DFT results

With r2SCAN+rVV10, we obtain for polar orthorhombic (space group No. 29) ZrO2 co-substituted with Gd (6.25% of cation sites) and Si (3.12% of cation sites) plus compensating O-site vacancies (1.56% of O sites) (fully relaxed Zr29Gd2SiO63 supercell, one special quasi-random structure) an effective coordination number of gadolinium of 6.7, an average bond length of Gd of 2.296 angstrom, an effective coordination number of zirconium of 6.5, an average bond length of Zr of 2.139 angstrom, an effective coordination number of silicon of 4.0 and an average bond length of Si of 1.679 angstrom.
Calculations on V_O near the interface of an amorphous Al2O3 layer on bixbyite In2O3(001) (7.2 Å into the bixbyite In2O3 from interface 2, total charge +1, reaction: H in the O vacancy → the vacancy + H on a nearby anion) with HISS (remark: one path at one site in one model; may include a change elsewhere in the stack; not checked against measurements) yield a forward barrier height of 1.77 eV, an E_TS − E_FS of 0.70 eV and an energy of reaction (final minus initial state) of 1.06 eV.
Calculations on the reaction Hf(NMe2)4 → C8H23HfN4* + H* (by C-H scission; Hf(NMe2)4 = tetrakis(dimethylamido)hafnium) at a full inhibitor layer of methanesulfonic acid (bound by MeSO3H → CH3SO3* + ½ H2; 5.7 per nm²), less one molecule per cell, on bare (0001) face of ruthenium (1.57 nm² surface unit cell, gas-phase pressure of 10 Pa) with transition-state theory on optB88-vdW//r2SCAN+rVV10 (remark: not checked against measurements; the inhibitors move aside, over an unknown barrier; with estimated vibrations) yield an activation energy of the reaction from the adsorbed state, from the local Arrhenius slope at 250 °C of 0.81 eV, a log10(k/s⁻¹) from the adsorbed state at 250 °C of 5.3 and a log10 of the reaction probability per impingement at T = 250 °C of -2.4.
Calculations on interstitial H (charge 0; as H on metal; nearest metals Zn at 1.7 Å, Zn at 1.7 Å, Zn at 2.6 Å, Zn at 2.7 Å and Zn at 3.0 Å) in amorphous InGaZnO4 cooled from the melt at 270 K/ps with HSE06 on r2SCAN geometries (remark: not checked against measurements; a learned potential made the glass; this form is never the stable one in HSE06) yield a root-mean-square width of the entire electron spin resonance spectrum arising from indium, gallium and hydrogen hyperfine interactions of 11.8 mT, a standard deviation of the complete electron paramagnetic resonance line shape from hyperfine coupling to all indium, gallium and hydrogen nuclei but the single largest contributor of 3.1 mT and a spin participation ratio (as a fraction of a cell of about 170 atoms) of 0.037.
With r²SCAN, we obtain for an O atom (bonded to 3 Ga; 2.59 Å from the defect) at an O vacancy holding two H (charge 0; as two H on metals; the missing O was bonded to 4 Ga; nearest metals Ga at 1.8 Å, Ga at 2.1 Å, Ga at 2.2 Å, Ga at 2.3 Å and Ga at 3.2 Å) in amorphous Ga2O3 (a-Ga2O3) (remark: such values missed their lab check; a learned potential made the glass) a nuclear quadrupole coupling constant C_Q of ¹⁷O of 4.68 MHz and an EFG asymmetry parameter η of 0.47.
Calculations on MoSi2 (I4/mmm, tetragonal) (C11b-type, [110] tensile loading, transverse and shear stresses relaxed) with r²SCAN yield a lowest phonon frequency at 10% tensile strain (small-supercell wavevectors, translational modes excluded, negative if imaginary) of 2.05 THz.
With ωB97M-V/C-PCM//B3LYP-D4, we obtain for the aqueous oxidation of the Si-Si bond of Si(SiH3)(PH2)(OH)-SiH3 (a cluster model of silicon with phosphorus) by H2O2 (3 further explicit waters, etchant at 1 mol/L, multistep oxidation) (remark: this method missed its lab check; the change with temperature is unreliable) a per-bond log10 TST rate (rate in s⁻¹) for 1 M etchant at T = 80 °C of -6.1.
With rev-vdW-DF2, we obtain for Al(CH3)2Cl(a) → Al(CH3)2(a) + Cl(a) on the Al-terminated (100) face of RuAl (remark: this method puts whole depositions too far uphill) a ΔE_r (each adsorbed species calculated separately) of 0.54 eV.
Calculations on an O atom (bonded to 1 Ga and 3 Zn; 3.59 Å from the defect) at an O vacancy (charge 0; the missing O was bonded to 1 In and 2 Zn; nearest metals Zn at 1.6 Å, Zn at 1.7 Å, In at 1.9 Å, Zn at 3.0 Å and Zn at 3.0 Å) in amorphous In-Ga-Zn-O (In:Ga:Zn = 1:3:6) with LAK on r2SCAN geometries (remark: such values missed their lab check; a learned potential made the glass) yield a nuclear quadrupole coupling constant C_Q of ¹⁷O of -1.95 MHz.
Calculations on one impact of a neutral 50 eV Ar atom on (100)-oriented Si slab with a 2×1 reconstruction and every dimer atom singly terminated by Br (incident at 75° from the normal, on a line that passes 1.68 Å from Br 2.1 Å above the top and 0.29 Å from Br 2.1 Å above the top, slab at 0 K, depths below the host's highest atom, negative above it) with r2SCAN molecular dynamics (remark: one trajectory, not a mean) yield a potential energy change ΔV at 25.9 fs along the trajectory of 0.80 eV, a potential energy change ΔV at 30.2 fs along the trajectory of 1.87 eV, a potential energy change ΔV at 55.7 fs along the trajectory of 1.43 eV, a potential energy change ΔV at 81.5 fs along the trajectory of 4.02 eV, a potential energy change ΔV at 84.2 fs along the trajectory of 4.66 eV and a potential energy change ΔV at 99.1 fs along the trajectory of 0.68 eV.
Calculations on vacancy-compensated Sr-doped Pca2₁ HfO2, Sr on 6.25% of cation sites and vacancies on 3.12% of O sites ((111) film, 0% biaxial strain, one Hf30Sr2O62 SQS) with r2SCAN+rVV10 (remark: not checked against measurements) yield a unit-cell parameter a of 5.257 angstrom, a unit-cell edge b of 5.022 angstrom and a cell length c of 5.095 angstrom.
Calculations on H-substituted O site in an a-SiO2 stack with Mo(110) electrodes on both sides and 1.8 more O per square nanometre (site in the amorphous SiO2 film with 2 Si bonds, 9.2 Å from the electrode's outermost plane at interface 1, 8.9×10¹³ cm⁻²) with r²SCAN (remark: one site in one model; includes a wider rearrangement of the stack; not checked against measurements) yield a formation energy with E_F at the electrode Fermi level, relative to H2 and O2 molecules of 6.42 eV.
With r²SCAN, we obtain for a Ga atom (bonded to 5 O; 3.78 Å from the defect) at an O vacancy (charge 0; the missing O was bonded to 3 In and 1 Zn; nearest metals In at 1.5 Å, Zn at 1.8 Å, In at 2.3 Å, In at 2.9 Å and Zn at 3.3 Å) in amorphous In-Ga-Zn-O (In:Ga:Zn = 5:1:6) (remark: such values missed their lab check; a learned potential made the glass) a ⁷¹Ga quadrupole coupling C_Q (eQV_zz/h) of -5.1 MHz and an EFG asymmetry parameter η of 0.87.
Calculations on C substituting for Al next to N substituting for O in alpha-Al2O3 (R-3c, rhombohedral) (charge 0, C1 symmetry, local vibrational mode: the highest of 3, shared by the defect's C and N) with r²SCAN yield a proportion of the vibrational mode's kinetic energy localised on the carbon of the defect of 0.63, a proportion of the vibrational mode's kinetic energy localised on the nitrogen of the defect of 0.34 and a tilt of the defect C atom's oscillation direction away from the c-axis of 89 deg.
Calculations on La3InC (Pm-3m) (r2SCAN structure) with LAK + Boltzmann transport with a constant relaxation time (remark: the same calculation in r2SCAN missed its lab check on Hall coefficients for a constant mean free path) yield an ordinary R_H at 295 K (low-field limit, negative if electron-like) of 18.4 ×10⁻¹⁰ m³/C.
With rev-vdW-DF2//r2SCAN+rVV10, we obtain for the reaction AsH3(g) → AsH2* + H* (dissociative adsorption) at the two atoms of one dimer (bare Si and bare Si) on clean Si(001)-(2×1) with one top-layer C neighbour that is not bonded to the reaction site, at the nearest like site (2.36 nm² supercell) (remark: not checked against measurements) an E_ads of the unreacted molecule (negative = bound) of -0.83 eV and an energy of reaction, from isolated reactants to product of -2.30 eV.
With ωB97M-V//ωB97X-D3(BJ), we obtain for the gas-phase dissociation EtCHO⁺ → C2H5⁺ + HCO (parent molecule: propanal) (remark: not checked against measurements) a dissociation energy D_0 of 1.69 eV.
With PBE0-D3(BJ)//ωB97X-D3(BJ), we obtain for the removal of one bromine atom from an isolated TeOBr2 molecule to leave TeOBr (remark: not checked against measurements) a bond dissociation energy at 0 K of 2.10 eV.
Calculations on the gas-phase reaction Cr(CO)4 → Cr(CO)3 + CO with PBE0-D3(BJ) (remark: this method missed its lab check; a ground state's spin is unsure) yield a bond-breaking enthalpy at 298 K of 150.7 kJ/mol and a ΔS_rxn at 298 K and 1 bar of 193 J/(mol K).
Calculations on interstitial Pd in AlPd (P213, cubic) with RPBE (remark: the same calculation in r2SCAN missed its lab check on diffusion in compounds) yield an E_mig of 0.62 eV and a diffusion activation energy Q, E_f + E_m, stoichiometric composition at 300 °C of 3.72 eV.
Calculations on an F atom (bonded to C; one of 6 alike) of intact adsorbed hexafluoroacetylacetone (enol) on clean CoSi2(111) with the surface stacking sequence Si/Co/Si (at a coverage of 0.91/nm²) with r2SCAN on r2SCAN+rVV10 geometries yield an initial-state Bader charge of F (no core hole) of -0.65 e, a final-state partial charge on F from Bader analysis, including the charge of the core hole of 0.06 e, a ΔN_Bader of the adsorbate (core-hole state minus ground state, overestimates charge transfer) of 0.57 and a max–min spread in initial-state F 1s chemical shifts among like atoms of 0.56 eV.
Calculations on a surface Zr atom (bonded to 6 O, and to N of the adsorbate; 1.2 Å below the adsorbate-free surface's top heavy atom) beside the adsorbed product of the step O-Hf(C5H5)(NMe2)2* + H2O → O-Hf(C5H5)(NMe2)(OH)* + HNMe2 (earlier: HfCp(NMe2)3 binds at O-H and loses NMe2 as HNMe2) on hydroxylated monoclinic ZrO2(-111), with 4.5 bridging OH per nm² (coverage 0.75 per nm²) with r2SCAN+rVV10 (remark: the product may have lower forms) yield a d_min(Zr–O) of 2.07 angstrom, a largest bond length d(Zr–O) of 2.24 angstrom and a surface–adsorbate Zr–N bond length of 2.50 angstrom.
Calculations on substitutional Au in diamond (C) (defect conc. 1E20/cm3, q = -1, 2 unpaired e⁻, excl. free-carrier scattering) with r2SCAN + T-matrix and Boltzmann transport (remark: this method missed its lab check on dopants that give free carriers; leaves out scattering by the defect's spin or reorientation; rough, as its spin state depends on the k-points) yield a κ_L (300 K, defect mass perturbation only) of 491 W/(m·K) and a κ_L (300 K, defect IFC perturbation only) of 389 W/(m·K).
With r2SCAN ΔSCF on r2SCAN+rVV10 geometries, we obtain for a surface Cu atom (bonded to 9 Cu, and to F of the adsorbate; level with the adsorbate-free surface's top heavy atom; one of 6 alike) beside reacted NF3 (split into FN (on Cu) and 2 × F (on Cu)) on bare Cu(111) (coverage 1.14 per nm²) (remark: its lab check passed, but had no case like this; other products may be lower) a Cu 2p3/2 binding energy (referenced to the Fermi level, calibrated to one measured line) of 932.38 eV, a Cu 2p3/2 BE shift from the substrate signal of -0.43 eV, a Cu 2p3/2 BE shift from the substrate line (initial-state part only) of -0.57 eV and a Cu 2p3/2 final-state shift vs. the substrate line of 0.14 eV.
Calculations on an interface-adjacent O vacancy for o-Hf0.5Zr0.5O2(100) on a-SiO2 (0.7 Å into the orthorhombic Hf0.5Zr0.5O2 from interface 1, total charge 0, reaction: the O vacancy + H2 → 2 H on its cations) with HISS (remark: one path at one site in one model; the start was held apart, and is no minimum; the H2 is bound to the site; not checked against measurements) yield an initial-state energy relative to the isolated neutral site and gas-phase H2 of 0.81 eV.
With harmonic transition-state theory on optB88-vdW//rev-vdW-DF2, we obtain for the reaction SiH2Cl2* → SiH2Cl* + Cl* on Si-terminated C54-TiSi2(111) precovered with 3.7 N(CH3)2 per nm² (1.36 nm² cell) (remark: the same calculation in rev-vdW-DF2 missed its lab check on clean surfaces' barriers; the layer rearranges into a higher form than its reference, and a lower one may exist) a log10(k_rev/s⁻¹) at 300 °C, per site at unit coverages of 2.0 and a common logarithm of the reaction probability per surface collision from the gas phase at 300 °C, layer blocking not included of -9.4.
With RPBE, we obtain for a lone Ru adatom on the W-alloyed Co(0001) surface, with W in 25% of top-layer sites (remark: functionals disagree on its spin; the added element's arrangement is assumed) a shortest distance to an W atom at the most stable adsorption site of 2.33 angstrom, a h_ad at the global-minimum site (zero at the clean surface's outermost atom) of 1.84 angstrom, a net Bader charge at the lowest-energy adsorption site of -0.23 e and an absolute Hirshfeld spin moment of the adatom at its most stable site of 0.83 μ_B.
With rev-vdW-DF2 on r2SCAN+rVV10 geometries, we obtain for the reaction Si-O + H2 → Si-H + H-O of one molecule with one Si-O bond in Si42C10O64 model of amorphous silicon oxycarbide containing 9 at.% carbon and no hydrogen (at a typical Si–O–Si linkage of 129°, breaking bond 1.61 Å, target Si bonded to 4 O, leaving O to 2 Si) (remark: the same calculation in r2SCAN+rVV10 missed its lab check on reaction energies; the glass is a bond-switching model; the attacked bond doesn't fully break) a reaction energy ΔE referenced to the isolated molecule and the bare glass, negative if favorable of 1.49 eV.
Calculations on XeF2 on CH3-passivated amorphous SiO2 with 4.1 Si-bound CH3 groups per square nanometre (0.69 intact molecules per nm²) with RPBE-D3//r2SCAN+rVV10 (remark: not checked against measurements; one small patch, and a learned potential made the glass; at best metastable, as a reacted form is lower in r2SCAN+rVV10) yield an E_slab+ads − E_slab − E_ads,free of -0.22 eV.
Calculations on non-defect In-O bond near the interface of a-InGaZn4O7 covered by a-HfO2 (0.7 Å into the amorphous InGaZn4O7 from interface 2, total charge 0, reaction: among the atoms of In-O + H2O, a step that breaks Zn-O, O-Hf, Hf-O, Hf-O and O-H and forms In-O, Zn-O, Hf-O and O-H) with HSE06 + transition-state theory with a kT/h prefactor (remark: one path at one site in one model; a more direct path may be much lower; not checked against measurements) yield a log10 of the forward rate constant (s⁻¹) from the ZPE-corrected barrier at 125 °C of 6.4, a log10 of the forward rate constant (s⁻¹) from the ZPE-corrected barrier at 400 °C of 9.3, a log10 of the reverse-reaction rate per second with zero-point vibrational energy correction, 125 °C of 7.7 and a log10 of the reverse-reaction rate per second with zero-point vibrational energy correction, 400 °C of 10.1.
Calculations on the reaction O-[C3H9Si]* + Hf(NMe2)4 → O-Hf(NMe2)3* + [C3H9Si]NMe2 (Hf(NMe2)4 = tetrakis(dimethylamido)hafnium) at a full inhibitor layer of methoxytrimethylsilane (bound by SiMe3(OMe) + H* → SiC3H9* + CH4O; 2.5 per nm²) on amorphous HfO2 film surface with an areal OH density of 6.7/nm² (1.19 nm² surface unit cell, gas-phase pressure of 10 Pa) with transition-state theory on HSE06-D3(BJ)//r2SCAN+rVV10 (remark: not checked against measurements; an unconfirmed saddle; one patch of a glass that a learned potential made; other bonds change too; with estimated vibrations) yield a log10 of the net turnover frequency in s⁻¹ at 150 °C, neglecting competing reactions of -20.8, a log10 of the net turnover frequency in s⁻¹ at 250 °C, neglecting competing reactions of -18.4 and a log10 of the net turnover frequency in s⁻¹ at 350 °C, neglecting competing reactions of -16.7.
Calculations on an isolated neutral P–In atom pair (unrestricted formalism, lowest electronic state obtained) with scalar-relativistic r2SCAN (remark: spin-contaminated, so the true ground state's may differ) yield an excess of α over β electrons at an interatomic distance of 0.6 Å of 0.00.